Computed values

DFT-HSE06 run on Cs2RbCo(CN)6 (P21/c) finished: computed band gap = 6.93 eV
DFT-HSE06 run on Ba3FeTa2O9 (C2/m) finished: computed band gap = 2.39 eV
DFT-HSE06 run on potassium thallium zinc fluoride KTl2Zn2F7 (I4/mmm) finished: computed band gap = 5.10 eV
DFT-HSE06 run on C8H8Br2O6 (P21/c) finished: computed band gap = 3.65 eV
DFT-HSE06 run on As3 Fe2 Te1 (Pm) finished: computed band gap = 0.00 eV
DFT-HSE06 run on sodium magnesium hydride Na2MgH4 (I41/acd) finished: computed band gap = 4.53 eV
DFT-HSE06 run on cesium copper zirconium fluoride Cs2Cu3ZrF12 (P21/m) finished: computed band gap = 4.14 eV
DFT-HSE06 run on barium stannate trihydrate (BaSn(OH)6) (P21/c) finished: computed band gap = 5.65 eV
DFT-HSE06 run on Br1 H6 Li1 N2 (C2/c) finished: computed band gap = 5.47 eV
DFT-HSE06 run on Na5CmO4 (Immm) finished: computed band gap = 2.64 eV
DFT-HSE06 run on rubidium terbium bismuth sulfide Rb4Tb3BiS8 (R-3m) (remark: 4f levels left out) finished: computed band gap = 3.12 eV
DFT-r2SCAN run on intermetallic Zr2Rh3Al (P63/mmc) finished: computed band gap = 0.00 eV